Simulation summary

We ran ωB97X-D3(BJ) on gaseous RuCpEt(CO)2⁻ (doublet, anion of: dicarbonyl(cyclopentadienyl)(ethyl)ruthenium) and found that its Hirshfeld spin population on the cyclopentadienyl ligand is 0.14, its Hirshfeld spin population on the ethyl ligand is 0.01, its lowest Hirshfeld spin population on one carbonyl ligand is 0.02 and its highest Hirshfeld spin population on one carbonyl ligand is 0.51.